Calculated properties

| crystal | space group | case | theory | remark | result |
|---|---|---|---|---|---|
| KAu3Sn3 (100) | Pmmn | 7.0 Å thin film | HSE12s | - | calculated band gap 0.0 eV |
| Hf2ZrTi3Sn3 | Amm2 | - | r²SCAN | - | density 8.507 g/cm³; mean distance to the nearest neighbour 2.819 Å; lattice constant a 3.847 Å; lattice constant b 12.93 Å; lattice constant c 7.441 Å; mean distance from Zr to its 11 nearest neighbours 3.124 Å |
| Pb4CdSeSTe3 | Cm | - | r²SCAN | - | formation energy -0.5 eV per atom |
| PdAgO2 (001) | P2/m | 19.6 Å thin film | r²SCAN | - | work function 5.5 eV |
| Sc4GeO8 (110) | C2/m | 8.9 Å thin film | HISS | - | ionization energy 7.0 eV |
| Co7Al | Fm-3m | neutral B interstitial (B_i), cell size N_atoms = 32 | GGA-PBEsol | - | density of states within about 0.4 eV of the Fermi level 1.324 states/eV per atom; spin polarisation near the Fermi level -41.95 %; largest spin moment on one atom 1.444 μB |
| FeCo4Al5 | P4/mmm | - | PBEsol+SOC | - | magnetic moment 0.0 μB per atom |
| naquite (iron monosilicide) | - | Na atom occupying a Fe lattice site (Na_Fe), 1 out of 16 | r²SCAN | doubtful: the cells may be in different spin or electronic states, so their differences needn't come from the stated change | substitution energy 3.3 eV |